SnPtO4 (I41md), (110) surface plane, 6.9-Å-thick slab by HISS+SOC → electron affinity χ 6.03 eV